Within r2SCAN, Y$_2$ScInN$_4$ in Pmmm, no. 47 is found to have an average electron effective mass of 0.26 m₀.
ZnSiPSb in Cc, no. 9 (-0.75% biaxial strain parallel to (001)) was studied in r2SCAN, where its largest Si–ligand distance in the first coordination shell equals 2.569 Å and its ε$_⊥$ (normal to the (001) plane) equals 0.697 %.